Ag8Cu (C2/m), (001) surface plane, d_slab = 10.7 Å / r2SCAN meta-GGA / γ_surf 1.06 J/m^2
rhombohedral BaCeO3 (R-3c), (11-20) surface plane, d_slab = 12.5 Å / MACE-MPA-0 (machine-learned potential) / γ_surf 0.71 J/m^2
WSiC2 (R3m), (11-20) surface plane, d_slab = 4.6 Å / PET-OMat-S (machine-learned potential) / γ_surf 1.96 J/m^2
IrCo2Pt (P4/nmm), (100) surface, 3.7 Å film / PBEsol+SOC / γ_surf 2.63 J/m^2
Sr3Au4Al2 (C2/m), (010) surface, 4.6 Å film / HSE06 hybrid DFT (remark: doubtful: it includes the strain energy of another functional's geometry) / γ_surf 0.78 J/m^2
KAsF6 (C2/m), (010) surface plane, d_slab = 7.7 Å / r2SCAN meta-GGA / γ_surf 0.09 J/m^2
HgZnTe2 (I-42d), (110) surface, 11.1 Å film / DFT-LDA (remark: doubtful: it includes the strain energy of another functional's geometry) / γ_surf 0.33 J/m^2
AuAlS2 (R-3m), (11-20) surface, 12.3 Å film / DFT (PBEsol) / γ_surf 0.59 J/m^2